Calculated properties

With PBE0-D3(BJ)/SMD//B3LYP-D4, we obtain for the aqueous cleavage of the Hf-O bond of Hf(OH)3-OHf(OH)3 (a cluster model of HfO2) by H3PO4 (no further explicit waters, etchant at 1 mol/L, a path on which the metal first binds the new group) (remark: this method missed its lab check; the change with temperature is unreliable; the metal has fewer neighbors than in many solids, so may react far more easily than its film; the metal may hold too few waters; ωB97M-V's barriers on metals are below measured ones; forms with a further bridge, which can be much lower, were left out) a per-bond log10 TST rate (rate in s⁻¹) for 1 M etchant at T = 80 °C of 3.8 and a per-bond log10 TST rate (rate in s⁻¹) for 1 M etchant at T = 160 °C of 5.4.
With binary-encounter-Bethe (BEB) theory on G0W0 levels//ωB97X-D3(BJ), we obtain for gaseous NEtMe (name: ethylmethylaminyl radical) (remark: not checked against measurements) an electron energy at which the ionization cross section peaks of 76 eV.
Calculations on an iron substitutional on gallium paired with a sulfur substitutional on oxygen (Fe(Ga)–S(O)) in β-Ga2O3 [C2/m] (charge 0, spin 5/2, on the O site with 3 Ga at a mean 1.91 Å and the Ga site with 6 O at a mean 2.00 Å, about C1 symmetry, nucleus: Fe with 5 O at 1.94 to 2.15 Å and 1 S at 2.31 Å, part of the defect and with the most spin) with r2SCAN on HSE06 geometries (remark: transition-metal guests' couplings missed their lab check; the orbital term is left out, and may be large) yield a ⁵⁷Fe isotropic HFC constant of -15.8 MHz and an anisotropic ⁵⁷Fe hyperfine coupling constant b (A∥ = a + 2b) of -0.39 MHz.
With r2SCAN+rVV10, we obtain for the etch step (*N)(*O)2Si(NH2) + HCl(g) → (*N)(*O)2SiCl + NH3(g) (HCl replacing NH2) on a-Si2N2O with coverages of 1.7 nm⁻² for NH2, 3.4 nm⁻² for OH and 3.4 nm⁻² for NH (Si site, starting coordination 2 O (1.63, 1.64 Å) + 2 N (1.71, 1.72 Å), rupture of the 1.71 Å bond, lateral cell area 1.18 nm²) (remark: not checked against measurements; its edge-sharing tetrahedra may be unusually reactive; one patch of a glass that a learned potential made; one site of one small amorphous model; the surface is metastable, as it has a lower form) a reaction energy from separated reactants to separated products of -0.41 eV, a reaction energy before product desorption (relative to isolated reactants) of -0.94 eV and an energy required to desorb the volatile reaction product of 0.53 eV.